Calculated properties

rev-vdW-DF2 gives the band of the Si-H stretch of SiH2 bonded to Cl and Ge (the lower in wavenumber of 2 such; one mode per cell) at the reacting site after the step SiH2Cl2(g) → SiH2Cl* + Cl* (at two bonded surface atoms (bare Si and bare Ge)) on otherwise H-terminated Si(110) (1.3 nm² cell) (remark: not checked against measurements; the product may have lower forms) an out-of-plane IR intensity per cell of 9.4 km/mol.
HSE06 on r2SCAN geometries gives an O atom (bonded to 2 In and 2 Zn at 1.90 to 2.61 Å) in amorphous indium zinc oxide with an atomic In:Zn ratio of 1:2 (defect-free, quenched sample 3) (remark: such values missed their lab check; a learned potential made the glass) a ¹⁷O quadrupole coupling C_Q (eQV_zz/h) of 3.01 MHz.
r2SCAN on HSE06 geometries gives the Mg_Al–Hf_Al pair in α-alumina (#167) (charge +1, spin 1/2, about C1 symmetry, nucleus: Al with 6 O at 1.85 to 1.95 Å, 3.28 Å from the atom with the most spin) (remark: the isotropic part lacks core polarization) an isotropic component of the aluminum-27 hyperfine interaction of -9.36 MHz and a ²⁷Al dipolar hyperfine coupling b (A∥ = a_iso + 2b) of 0.63 MHz.
HSE06 on r2SCAN geometries gives a Ga atom (with a share of the trapped electrons; neighbours O at 1.87, 1.99, 2.02 and 2.02 Å; nearest metal In at 2.96 Å; 1.79 Å from the defect) at an O vacancy (charge 0; the missing O was bonded to 3 In and 1 Ga; nearest metals Ga at 1.8 Å, In at 2.0 Å, In at 2.0 Å, In at 2.8 Å and In at 3.6 Å) in amorphous In-Ga oxide (In:Ga = 1:2) (remark: such values missed their lab check; a learned potential made the glass; the sign means little, as η is near 1) a C_Q(⁷¹Ga) of 9.9 MHz and an EFG tensor asymmetry of 0.99.
PBE0-D3(BJ) on r2SCAN+rVV10 geometries gives the reaction Si-C + CH3OH → Si-OCH3 + H-C of one molecule with one Si-C bond in hydrogen-free silicon oxycarbide glass with 9 atomic percent carbon (simulated as Si₄₂C₁₀O₆₄) (at one 1.93 Å bond picked as typical, with the attacked Si bonded to 2 O and 2 C, and the leaving C to 4 Si at angles of 109°, 113° and 117° to the bond) (remark: barely checked against measurements; the glass is a bond-switching model; probably about 0.2 eV too low, to judge by coupled cluster on molecules) an ETS (vs. free gas + empty glass) of 3.22 eV.
r2SCAN ΔSCF on r2SCAN+rVV10 geometries predicts that an F atom (bonded to As of the surface) of reacted ClF3 (split into Cl (on As), F (on As) and 2 × F (on Ga)) on bare GaAs(110) (coverage 0.74 per nm²) (remark: its lab check passed, but had no case like this; other products may be lower) has a F 1s BE (vs. E_vac of the adsorbate-free surface, one-point calibration to experiment) of 689.17 eV.
PBEsol on HSE06 geometries predicts that the Si_Zr–Ga_Zr pair in monoclinic zirconia (charge 0, spin 1/2, about C1 symmetry, nucleus: Ga with 6 O at 1.92 to 2.10 Å, part of the defect, 4.93 Å from the atom with the most spin) (remark: a lower, rearranged state exists; the isotropic part lacks core polarization) has a gallium-69 contact hyperfine constant of 1.45 MHz and a dipolar hyperfine coupling T(⁶⁹Ga) (A∥ = A_iso + 2T) of 0.26 MHz.
LAK on r2SCAN geometries gives a Ga atom (bonded to 4 O; 3.98 Å from the defect) at an O vacancy holding one H (charge +1; as H on metal; the missing O was bonded to 3 In; nearest metals In at 2.0 Å, In at 2.5 Å, In at 3.2 Å, In at 3.3 Å and Ga at 3.5 Å) in amorphous 3:2:1 indium-gallium-zinc oxide (remark: such values missed their lab check; a learned potential made the glass) a C_Q(⁷¹Ga) of 23.5 MHz.
rev-vdW-DF2 gives the band of the skeletal bend at Si bonded to C, two N and O (mixed with the skeletal bend at N bonded to two C and Si; 2 modes per cell) at the reacting site after the step O-H* + SiMe2(NMe2)2 → O-SiMe(NMe2)2* + CH4 on amorphous SiO2 with 4.1 OH per nm² (1.5 nm² cell) (remark: not checked against measurements; one small patch, and a learned potential made the glass; the product may have lower forms) an out-of-plane IR intensity per cell of 10 km/mol.
r2SCAN on HSE06 geometries gives Hf on Al's site in wurtzite AlN (P63mc) (charge -1, spin 1, about Cs symmetry, nucleus: Al with 4 N at 1.87 to 1.90 Å, 3.07 Å from the atom with the most spin) (remark: the ground state is unsure) a ²⁷Al CQ of -1.33 MHz and a site spin magnetisation (Voronoi-cell integration) of 0.014 electrons.
HSE06 ΔSCF on r2SCAN+rVV10 geometries gives a C atom (bonded to H, N and C; one of 2 alike) of intact adsorbed pyridine on hydroxylated hexagonal La2O3(0001), with 10.0 OH per nm² (coverage 0.83 per nm²) (remark: its lab check passed, but had no case like this; one of several forms of this termination; the surface is metastable, as it has a lower form; a little less sure, as it converged slowly) a C 1s BE (vs. E_vac of the adsorbate-free surface, one-point calibration to experiment) of 290.35 eV.
r2SCAN gives a free-standing (112) nanofilm (thickness 0.68 nm) of niobium arsenide (#109) (6 atomic layers, unlike faces with the top one Nb-terminated, with 3.2 N atoms/nm² adsorbed in an ordered layer on the top face) (remark: not checked against measurements; magnetic here, unlike the bulk, perhaps spuriously) an adsorption energy per N atom relative to ½ N₂ (negative = bound, no ZPE) of -1.15 eV.